{"compound": "Cs₂TeCl₄IBr", "space_group": "I4mm, tetragonal", "method": "LDA", "remark": "doubtful: it includes the strain energy of another functional's geometry", "ΔE_mix vs. I4/mmm Cs₂TeCl₄Br₂ and I4/mmm Cs₂TeCl₄I₂ [meV/atom]": 4.413}